At the MACE-MPA-0 (machine-learned potential) level, AgPd₂Fe in P4/mmm shows a volume of 15.3 Å³ per atom.
According to r²SCAN+D3(BJ), Zn₂SeS in P4̄m2 (periodic 2/2 multilayer) has a volume of 20.8 Å³ per atom.
According to HSE06, Cu₂ScLaCa₂Se₆ in P1̄ (periodic 2/2 multilayer) has a volume of 24.2 Å³ per atom.
According to SOGGA, Ca2CdZnS4 in Pmm2 has a volume of 25.6 Å³ per atom.
At the PET-OMAD-S (machine-learned potential) level, Pb₂AuSr in Cmcm shows a volume of 29.9 Å³ per atom.
At the HSE06 level, Er2SbSe in R-3m shows a volume of 26.0 Å³ per atom.
At the vdW-DF-C09 level, zinc-blende SiSn shows a volume of 27.6 Å³ per atom.
According to PBEsol, Rh₄La₂Si₄ON in P4/nmm (periodic 2/2 multilayer) has a volume of 15.7 Å³ per atom.